DFT results

- Rh₂AgSn (110) (Fm3̄m, No. 225), slab: large: BEEF-vdW, on RPBE's structures H₂O adsorption energy (BEEF-vdW) -0.23 eV, NH₃ adsorption energy (BEEF-vdW) -0.62 eV, BEEF-vdW adsorption energy difference (H₂O minus NH₃) 0.39 eV